First-principles data

| Compound | Space group | System | Functional | Remark | Energy of substitution [eV] |
|---|---|---|---|---|---|
| rhombohedral Bi₃Se₄ | R-3m | Ga-for-Bi substitution (Ga_Bi) (site 2 of 2), substituted fraction x = 1/12 | vdW-DF2 | doubtful: it includes the strain energy of another functional's geometry | -1.0 |